{"compound": "heterostructure of Al2O3 on 4H-SiC with (0001) substrate orientation", "system": "Al atom (bonded to 2 O at 1.77 to 1.79 Å, 1 C at 1.97 Å and 1 Al at 2.59 Å; 2.0 Å from the defect's centre; 1.1 Å into the amorphous Al2O3 from the interface at the C face (000-1) of 4H-SiC) at an O vacancy (charge -1; spin moment 1 μB; 1.8 Å into the amorphous Al2O3 from the interface at the C face (000-1) of 4H-SiC) in a stack", "method": "PBEsol ΔSCF on HSE06 geometries", "remark": "atoms' shifts narrowly missed their lab check; one small model of the interface; the mean of any spin-split line; the frozen core made Al's shifts 12% off in test molecules", "Al 2p binding energy shift with respect to the same atom without the defect [eV]": -1.36}
{"compound": "unpassivated surface of amorphous Al2O3", "system": "etch step *AlCl + HCl(g) → *AlCl-Cl + H (on 1 Cl) (HCl splitting its H-Cl bond; once the site has reacted with 1 HCl), one Al whose initial neighbour distances are O 1.71, O 1.79, O 1.82, Cl 2.11 Å, in a 1.11 nm² cell", "method": "RPBE//r²SCAN+rVV10", "remark": "not checked against measurements; a lower path may exist; one patch of a glass that a learned potential made", "activation energy from the adsorbed state [eV]": 0.81, "ETS (relative to separated reactants) [eV]": 0.67}
{"compound": "densified a-SiO2", "system": "reaction Si-O + NH3 → Si-NH2 + H-O of one molecule with one Si-O bond, before reaction, molecule next to a 1.62 Å scissile bond chosen as representative, where the attacked silicon has 4 O ligands and the leaving oxygen binds 2 Si at 137° to the bond", "method": "r²SCAN+rVV10", "remark": "the glass is a bond-switching model; other bonds change too", "net atomic charge on the attacked Si (Bader) [e]": 3.27, "partial charge (Bader) on the leaving O [e]": -1.63, "Bader charge on the N atom of the molecule [e]": -1.45, "Bader charge on the transferred H atom [e]": 0.51}
{"compound": "Si", "space_group": "Fd-3m, cubic", "system": "Al_Si at the 60° perfect dislocation, Burgers vector 1/2⟨110⟩, line along ⟨110⟩, glide plane (111), core structure: glide set, with a 5/7 ring and its core atoms paired along the line, one defect per 15.4 Å of line", "method": "HSE06 on r²SCAN geometries", "remark": "the same calculation in r2SCAN missed its lab check", "dislocation binding energy for a Fermi level 0.23 eV above the valence band maximum, positive if attractive [eV]": 0.82, "dislocation binding energy for a Fermi level 0.73 eV above the valence band maximum, positive if attractive [eV]": 0.82}
{"compound": "CF3C(O)CC(CF3)O adsorbed on Al/Cu-terminated θ-CuAl2(101)", "method": "RPBE//rev-vdW-DF2", "remark": "the same calculation in rev-vdW-DF2 missed its lab check", "energy of formation from H2O(g), CH4(g), HF(g) and H2(g) [eV]": 11.56}
{"compound": "tetragonal Hf0.5Zr0.5O2:La,P (P42/nmc, 3.12% La and 3.12% P relative to all cations)", "system": "stress-free, Hf15Zr15LaPO64 SQS supercell, one configuration", "method": "HSE06 on r²SCAN+rVV10 geometries", "remark": "the same calculation in r2SCAN+rVV10 missed its lab check", "ΔE vs. Pca2_1 [meV per formula unit]": -24.6}
{"compound": "amorphous In-Zn-O with In:Zn = 1:1", "system": "13 O atoms (those within 4 Å of the defect) at an O vacancy (charge +2; the missing O was bonded to 3 In and 1 Zn; nearest metals Zn at 1.8 Å, In at 2.5 Å, In at 2.7 Å, In at 2.7 Å and Zn at 3.0 Å)", "method": "r²SCAN", "remark": "not checked against measurements; a learned potential made the glass; includes a lasting rearrangement of the glass; without the cell's charged background, about 0.2 eV higher per unit of positive charge", "initial-state contribution to the mean oxygen 1s binding-energy shift from the same atoms in the absence of the defect [eV]": -0.08}
{"compound": "bare Nb(110)", "system": "ordered monolayer of the amine C12H27N (R-NH2 → RNH2*, R = dodecyl), 5.21 molecules per nm², 2 per cell", "method": "optB88-vdW on rev-vdW-DF2 geometries", "remark": "not checked against measurements", "average reaction energy per adsorbate (uncoated surface and gas as reference, negative = favourable) [eV]": -2.23}